crystal & space group & system & method & electron affinity [eV] \\
\hline
GaAlNP(110) surface & Pmc2$_1$, no. 26 & 15.2 Å thick film & DFT (LDA) & 4.44 \\
SrHgO$_2$ & - & thin (11$\bar{2}$0)-oriented layer, approximately 12 Å thick, with Zn on the outermost Hg sites & DFT-HSE06 & 1.57 \\
Sr2Cu2ZnO2Se2 & I4/mmm & (100) surface, 6.0 Å film & r²SCAN+D3(BJ)-ATM & 2.95 \\
B$_2$S$_2$O$_9$ & C2, no. 5 & 2D slab, layer count 1 & rVV10 & 2.97 \\